- FeB-type YCu (Pnma), (102) surface: DFT (r2SCAN) work function Φ 3.2 eV
- KPtAl (P4/nmm), (001) surface: r2SCAN+rVV10 work function Φ 2.1 eV
- Ca6InAsO2 (Fm-3m, cubic), (110) face: DFT (r2SCAN) work function Φ 2.3 eV
- BaCuAu (P63/mmc), (0001) surface: r2SCAN+rVV10 work function Φ 2.1 eV
- Li2Lu2Cu2P3 (P-3m1, trigonal), (01-13) face: DFT (r2SCAN) work function Φ 3.3 eV
- PrAg2Ge2 (I4/mmm, tetragonal), (103) face: DFT (r2SCAN) work function Φ 4.0 eV
- Nb5SiSb2 (I4/mcm, tetragonal), (100) face: DFT (r2SCAN) work function Φ 4.1 eV
- Zr3Tc2Ga3B (P6_3/mcm, hexagonal), (11-20) face: DFT (r2SCAN) work function Φ 4.0 eV
- rock-salt VH, (110) face: r2SCAN+rVV10 work function Φ 3.8 eV
- TiMoN2 (R-3m, rhombohedral), (10-14) face: r2SCAN+rVV10 work function Φ 3.2 eV
- BaTh2As3 (P-3m1, trigonal), (01-12) face: DFT (r2SCAN) work function Φ 2.9 eV
- Mo5N6 (P6_3/mcm, hexagonal), (11-20) face: DFT (r2SCAN) work function Φ 4.0 eV
- Ir3PtB (P-3m1), (0001) surface: DFT (r2SCAN) work function Φ 5.6 eV
- half-Heusler ZrPdBi, (100) face: r2SCAN+rVV10 work function Φ 4.0 eV
- Rb4LiSiO4 (I-4, tetragonal), (100) face: DFT (PBE) work function Φ 1.4 eV
- LiLu2Ir (Fm-3m, cubic), (100) face: DFT (r2SCAN) work function Φ 2.9 eV
- Zr2ReRh (Fm-3m, cubic), (331) face: r2SCAN+rVV10 work function Φ 4.0 eV
- SrCu4As2 (R-3m, rhombohedral), (10-14) face: DFT (PBE) work function Φ 3.8 eV
- Heusler YbPd2Pb, (110) face: r2SCAN+rVV10 work function Φ 3.7 eV
- YAl2Si2 (P-3m1, trigonal), (11-20) face: DFT (r2SCAN) work function Φ 4.1 eV
- RePt (Pmma, orthorhombic), (101) face: DFT (PBE) work function Φ 4.7 eV
- Lu2Ni2In (Cmmm, orthorhombic), (111) face, spin polarisation off: r2SCAN+rVV10 work function Φ 3.9 eV
- LaTe (Pm-3m), (211) surface: DFT (PBE) work function Φ 2.8 eV
- CaScAg2 (Fm-3m, cubic), (110) face: DFT (PBE) work function Φ 3.1 eV
- Mg2TiTa3O12 (Cmm2), (010) surface: DFT (r2SCAN) work function Φ 8.0 eV
- Cs2Pt3Pb5 (R-3m, rhombohedral), (0001) face: DFT (PBE) work function Φ 1.4 eV
- NaC3 (P6_3/mmc, hexagonal), (0001) face: r2SCAN+rVV10 work function Φ 3.3 eV
- BaPd4Cd (Cmmm, orthorhombic), (010) face: DFT (r2SCAN) work function Φ 2.9 eV
- Y2NiPt (Fm-3m), (111) surface, no spin: DFT (r2SCAN) work function Φ 3.0 eV
- V6C2N (P-31m, trigonal), (0001) face: DFT (r2SCAN) work function Φ 4.8 eV
- ZrP2 (Pnma), (111) surface: DFT (r2SCAN) work function Φ 4.3 eV
- BaPt2 (P6/mmm), (0001) surface: DFT (PBE) work function Φ 1.8 eV